Simulation summary

RbYS2 in No. 166, positive charge carriers (holes)
functional: HSE06 + SOC
thermopower S with 1e+18 carriers/cm³ at 900 K: 716 μV K⁻¹
thermopower S with 1e+19 carriers/cm³ at 900 K: 518 μV K⁻¹
thermopower S with 1e+20 carriers/cm³ at 900 K: 325 μV K⁻¹
thermopower S with 1e+21 carriers/cm³ at 900 K: 158 μV K⁻¹

CaB6O10 in No. 14, at 600 K
functional: DFT (r2SCAN)
κ_ph ∥ a: 1.4 W/(m·K)
κ_lat (b axis): 2.2 W/(m·K)
κ_L along c: 1.6 W/(m·K)

Na5InS4 in No. 11
functional: DFT (r2SCAN)
conduction-band Fröhlich electron–phonon coupling constant: 1.91
stabilisation energy of the electron polaron: 59 meV
conduction-band polaron mass: 0.44 mₑ
Fröhlich polaron coupling constant for holes: 3.58
stabilisation energy of the hole polaron: 114 meV
averaged LO-phonon energy E_LO: 30 meV

Cs2ThBr5Cl in No. 107
functional: r²SCAN+rVV10
vibrational free energy at 50 K: 13 meV atom⁻¹
vibrational free energy at 100 K: 2 meV atom⁻¹
vibrational free energy at 200 K: -36 meV atom⁻¹
vibrational free energy at 298 K: -86 meV atom⁻¹
vibrational free energy at 600 K: -282 meV atom⁻¹
vibrational free energy at 1000 K: -603 meV atom⁻¹

SrCa3Sn2 in Pmc21
functional: r²SCAN + SOC
remark: The undoped crystal's own electrons and holes change the coefficient by 10 μV/K or more up to 10¹⁸ per cm³ at 600 K and up to 10¹⁹ at 900 K, and the second set's often at heavier doping and lower temperature too. Those values, of which some even have their sign reversed, hang on the gap, and on giving electrons and holes the same relaxation time. r2SCAN usually makes a gap too narrow. HSE06 gives these bands a gap of 0.57 eV
undoped c-axis Seebeck coefficient at 300 K: 589 μV K⁻¹
undoped c-axis Seebeck coefficient at 600 K: 279 μV K⁻¹
undoped c-axis Seebeck coefficient at 900 K: 137 μV K⁻¹

AgCu2PS4 in No. 121
functional: DFT (r2SCAN)
low-frequency dielectric constant: 10.0

AgF in No. 194, free carriers (electrons)
functional: r²SCAN + SOC
remark: The undoped crystal's own electrons and holes change the coefficient by 10 μV/K or more up to 10¹⁹ per cm³ at 300 K, up to 10¹⁹ at 600 K and up to 10²⁰ at 900 K, and the second set's often at heavier doping and lower temperature too. Those values hang on the gap, and on giving electrons and holes the same relaxation time. r2SCAN usually makes a gap too narrow. HSE06 gives these bands a gap of 1.43 eV
thermopower S with 1e+18 carriers/cm³ at 300 K: -183 μV K⁻¹
thermopower S with 1e+19 carriers/cm³ at 300 K: -180 μV K⁻¹
thermopower S with 1e+20 carriers/cm³ at 300 K: -59 μV K⁻¹

Na3PaF8 in No. 139, positive charge carriers (holes)
functional: HSE06 + SOC
thermopower S with 1e+18 carriers/cm³ at 600 K: 840 μV K⁻¹
thermopower S with 1e+19 carriers/cm³ at 600 K: 642 μV K⁻¹
thermopower S with 1e+20 carriers/cm³ at 600 K: 444 μV K⁻¹
thermopower S with 1e+21 carriers/cm³ at 600 K: 251 μV K⁻¹

SrMnTeO6 in No. 149
functional: r²SCAN+U
Sr root mean square displacement (1D RMSD) at 0 K: 0.041 angstrom
Mn root mean square displacement (1D RMSD) at 0 K: 0.036 angstrom
Te root mean square displacement (1D RMSD) at 0 K: 0.029 angstrom
O root mean square displacement (1D RMSD) at 0 K: 0.055 angstrom

ilmenite NiTiO3 in R-3
functional: r²SCAN+U
Ni root mean square displacement (1D RMSD) at 0 K: 0.039 angstrom
Ti root mean square displacement (1D RMSD) at 0 K: 0.038 angstrom
O root mean square displacement (1D RMSD) at 0 K: 0.052 angstrom

MgBe2Se3 in No. 9
functional: DFT (r2SCAN)
remark: signs depend on the cell's orientation
piezoelectric strain constant d11: 0.1 pC/N
piezoelectric strain constant d12: -0.6 pC/N
piezoelectric strain constant d13: 0.5 pC/N
piezoelectric strain constant d15: -1.3 pC/N
piezoelectric strain constant d24: -1.6 pC/N
piezoelectric strain constant d26: -0.7 pC/N

MgTi2VO6 in No. 146
functional: r²SCAN+U
specific heat at constant volume at 298 K: 0.697 J/g·K